## TiCuAl [Cmcm, no. 63]
DFT-PBE results
magnetic moment: 0.4 μB/atom

## MoReB (1 3 1) [Fmmm, no. 69]
DFT-r2SCAN results
surface energy: 3.0 J/m2

## Ta4PtB4 [Immm, no. 71]
DFT-PBE results
magnetic moment: 0.0 μB/atom

## Cs2MgPb [P4/nmm, no. 129]
DFT-r2SCAN results
magnetic moment: 0.0 μB/atom